DFT results

bare W(110), HfCl4 adsorbed on a full inhibitor layer of 2,2,6,6-tetramethyl-3,5-heptanedione (enol) (bound by Hthd → C11H19O2* + ½ H2; 1.3 per nm²), 1.48 nm² cell / r2SCAN+rVV10 (remark: it binds more strongly between the inhibitors) / shortest distance from the molecule's Hf to an inhibitor's H: 3.25 Å / height of the precursor's Hf above the undisturbed layer's top heavy atom: 1.5 Å / net Bader charge of the adsorbed molecule: -0.03 e